Q: What does HSE12 give for ordered RbCl0.8I0.2 in C2/m, monoclinic?
A: The calculated smallest direct gap is 5.306 eV.

Task: estimate the PBEsol+DMFT result for IrCo2Al4 in Cmmm.
Answer: maximum dynamically screened moment of a d shell in the paramagnetic state 0.131 μ_B, max. instantaneous d moment 1.347 μ_B and mass enhancement m*/m 1.252

Task: estimate the hybrid DFT (HSE06) result for the (10-10) surface of YPo in Fm-3m (7.6 Å film).
Answer: electronic DOS in a window of about ±0.2 eV centered on the Fermi energy 0.466 states/eV per atom

Q: What does DFT (PBEsol) give for a neutral niobium antisite on the manganese site (next to 3 Co, 3 Mn and 6 Nb) in Nb3Mn5Co3Al in P3m1, trigonal (cell size N_atoms = 36) (remark: doubtful)?
A: The total magnetic moment per cell is 2.354 μ_B.

Task: estimate the HISS result for Sr3Au4Al2(010) in C2/m, monoclinic (4.6 Å thick film).
Answer: electron work function 3.1 eV

Task: estimate the DFT (PBEsol) result for a (001)-oriented film of CaTiF6 (calcium hexafluorotitanate) (about 8 Å thick, with hydrogen in place of the outermost fluorine).
Answer: separation of the outermost nuclei along the surface normal 7.848 Å and minimum distance d_min from a substitution site to any atom in the rest of the slab 1.706 Å

Q: What does DFT-LDA give for Ni3In in P63/mmc?
A: The electronic DOS in a window of about ±0.4 eV centered on the Fermi energy is 1.222 states/eV per atom, the spin polarization near E_F is -18.17 % and the largest atomic spin magnetic moment is 0.145 μ_B.

Task: estimate the hybrid DFT (HSE06) result for La2CuAuIn6 in Amm2.
Answer: transverse sound velocity v_t of the polycrystalline aggregate 1.942 km/s and Debye temperature from elastic constants 221.6 K

Task: estimate the r²SCAN+rVV10 result for neutral oxygen at an interstitial site in ordered MoS0.5Te1.5 in P3m1, trigonal (relative to the pure elements, supercell of 36 atoms).
Answer: defect formation enthalpy ΔH_f 1.1 eV

Q: What does DFT (PBEsol) give for the (110) surface of inverse Heusler Mn2FeAl in F-43m (4.0 Å film) (remark: doubtful)?
A: The average nearest-neighbor distance is 2.283 Å, the slab thickness d between the centres of the outermost atoms is 2.692 Å and the minimum interatomic distance is 2.190 Å.

Task: estimate the r²SCAN+rVV10 result for MnFe2PtNi4 in Amm2, orthorhombic.
Answer: formation energy from the elements -0.2 eV/atom

Task: estimate the vdW-DF-C09 result for ScGeO(100) in P4/nmm, tetragonal (5.5 Å thick film).
Answer: electron work function 3.1 eV